Compound & Theory & Remark & lg(k$_{des}$/s⁻¹) at T = 200 °C & lg(k$_{des}$/s⁻¹) at T = 300 °C & lg(k$_{des}$/s⁻¹) at T = 400 °C \\
\hline
Ni(PF$_3$)$_4$/NiAl(110) with mixed Al/Ni termination & detailed balance with unit sticking on rev-vdW-DF2 & this method missed its lab check on binding energies & 12.9 & 13.5 & 13.9 \\